First-principles data

formula & space group & case & method & result \\
\hline
NbSeSH & R3m & periodic 1/1 multilayer & SevenNet-0+D3(BJ) (machine-learned potential) & elastic stiffness coefficient c44 6.22 GPa; maximum phonon frequency at Γ (simulation cell) 1058 cm-1; Poisson's ratio from the Hill-averaged bulk and shear moduli 0.374 \\
La2Lu2Si2O & I4/mmm & - & SevenNet-l3i5 (machine-learned potential) & elastic stiffness coefficient c44 24.96 GPa; maximum phonon frequency at Γ (simulation cell) 263.1 cm-1; Poisson's ratio from the Hill-averaged bulk and shear moduli 0.339; longitudinal acoustic velocity (polycrystalline average) 4.368 km/s; shear sound speed (polycrystalline) 2.157 km/s; Debye temperature (elastic) 253.4 K \\